We ran DFT (LDA) on ordered Mg0.5Cd0.5Se in No. 156 and found that its volume is 26.4 Å³/atom. We ran DFT-r2SCAN on ordered Cd0.5Zn0.5S in No. 115 and found that its volume is 22.3 Å³/atom.